According to r2SCAN+rVV10, TiO₂ (anatase, 8 f.u.) with 2 of the Ti sites occupied by La and 1 of the O sites vacant (lowest arrangement found, stress-free, space group P1) (remark: not checked against measurements; the anatase cell is probably only metastable; the anatase cell is partly reconstructed) has a smallest lattice constant of 3.739 Å, an intermediate unit-cell dimension of 3.977 Å, a length of the longest cell axis of 10.894 Å, a volume per formula unit of 39.78 Å^3 and a largest deviation of an atom from its ideal position of 1.53 Å.
At the r2SCAN+rVV10 level, brookite TiO2 with 1 Zr for Ti in 8 formula units (stress-free, space group P1) (remark: not checked against measurements; the brookite cell's phonons weren't tested) shows a smallest lattice constant of 5.169 Å, an intermediate unit-cell dimension of 5.483 Å, a length of the longest cell axis of 9.282 Å, a volume per formula unit of 32.88 Å^3 and a largest deviation of an atom from its ideal position of 0.19 Å.